Simulation summary

Ti5TaAlSnO (Pmn21), (101) surface | DFT (PBEsol) | E_surf 1.86 J/m2
zinc-blende gallium arsenide (F-43m), (311) surface plane | r2SCAN+rVV10 | E_surf 1.04 J/m2; vs expt.: GaAs (F-43m): surface energy 0.87 J/m² ((110) face, fracture energy, fracture experiments)
GaAs3O9 (P2_1/c), (110) surface plane | DFT (r2SCAN) | E_surf 0.72 J/m2
Th6SrNa6F30 (R-3), (11-20) surface plane | r2SCAN+rVV10 (remark: perhaps lowered by a distortion) | E_surf 0.76 J/m2
CaBa2B2N4 (Cmmm), (201) surface plane | r2SCAN+rVV10 (remark: perhaps lowered by a distortion) | E_surf 1.07 J/m2
Co8Ta5Ti3Li3Si8 (Amm2), (001) surface plane, spin-paired calculation | DFT (r2SCAN) (remark: may be polar) | E_surf 2.46 J/m2
Y5CSe4 (I4/m), (310) surface | DFT (r2SCAN) | E_surf 0.67 J/m2
AlPd2Mg (Fm-3m), (331) surface plane | DFT (r2SCAN) | E_surf 1.39 J/m2
Ga2Zn2S5 (C2), (301) surface plane | DFT (r2SCAN) | E_surf 0.48 J/m2
Ba3PdP8F48 (Amm2), (001) surface plane | r2SCAN+rVV10 | E_surf 0.12 J/m2
SnClF3 (I4_1/a), (101) surface plane | DFT (r2SCAN) | E_surf 0.12 J/m2
magnesium germanium phosphide (I-42d), (102) surface plane | DFT (r2SCAN) | E_surf 0.84 J/m2
OsSn4Ti15O40 (P-1), (010) surface plane | DFT (r2SCAN) | E_surf 1.05 J/m2
Ti3Mo2GeC4 (P63/mmc), (10-12) surface | DFT (PBEsol) | E_surf 2.40 J/m2
HfNiLa2O6 (P2_1/c), (012) surface plane | r2SCAN+U | E_surf 1.39 J/m2
BN (F-43m), (331) surface | DFT (r2SCAN) (remark: may be polar) | E_surf 4.00 J/m2
L12-ordered PtFe3, (110) surface plane | DFT (r2SCAN) | E_surf 2.15 J/m2
Ir4Y5Ge10 (P4/mbm), (310) surface plane | DFT (r2SCAN) | E_surf 1.42 J/m2
Hg10GdLiSe4S8 (Pc), (001) surface plane | r2SCAN+rVV10 | E_surf 0.42 J/m2
B3AsP2 (Cmc2_1), (010) surface plane | DFT (r2SCAN) | E_surf 1.46 J/m2
WHf3C4 (Cmmm), (201) surface plane | DFT (r2SCAN) | E_surf 1.63 J/m2
dimolybdenum nitride (P6_3/mmc), (10-16) surface plane | DFT (r2SCAN) | E_surf 2.74 J/m2
Ru2TaZr (P4/mmm), (211) surface plane | DFT (r2SCAN) | E_surf 2.17 J/m2
Pd5Ca (P6/mmm), (10-10) surface plane | DFT (r2SCAN) | E_surf 1.38 J/m2
Ga3Pt9Er2 (C2/c), (10-1) surface plane | DFT (r2SCAN) | E_surf 1.68 J/m2
Sc3BiGe12Se18 (R-3), (0001) surface plane | r2SCAN+rVV10 (remark: may be polar) | E_surf 0.46 J/m2
HgBaSe2 (Pnma), (212) surface plane | r2SCAN+rVV10 | E_surf 0.53 J/m2
niobium trisulfide (P2_1/m), (102) surface plane | r2SCAN+rVV10 | E_surf 0.44 J/m2
SnNi2Y2 (Immm), (013) surface plane, spin-paired calculation | DFT (r2SCAN) | E_surf 1.36 J/m2
La2RuN3 (Immm), (001) surface | DFT (r2SCAN) | E_surf 1.07 J/m2
Ir2Os (Immm), (010) surface plane | DFT (r2SCAN) | E_surf 3.18 J/m2
Zn3CaAs3 (P6_3/mmc), (0001) surface plane | DFT (r2SCAN) | E_surf 0.33 J/m2